Simulation summary

With transition-state theory on r²SCAN+rVV10, we obtain for the reaction O-H* + MoO2Cl2 → O-MoO2Cl* + HCl at a full inhibitor layer of HCOOH (bound by HCOOH + OH* → CHO2* + H2O; 4.1 per nm²), less one molecule per cell, on a-SiO2 with a surface OH coverage of 4.1 per nm² (1.45 nm² cell, gas at 10 Pa) (remark: not checked against measurements; one patch of a glass that a learned potential made; the slab has a lower form; with estimated vibrations) a Arrhenius activation energy of the reaction from the adsorbed state (400 °C) of 1.22 eV, a log10 of the prefactor of the reaction from the adsorbed state in s⁻¹ (400 °C) of 13.2, a log10 of the rate constant of the reaction from the adsorbed state in s⁻¹ (400 °C) of 4.1, a log10 of the reverse rate constant in s⁻¹ (400 °C) of 9.7, a Arrhenius activation energy of desorption of the gaseous product (400 °C) of 0.42 eV and a log10 of the prefactor of desorption of the gaseous product in s⁻¹ (400 °C) of 15.7.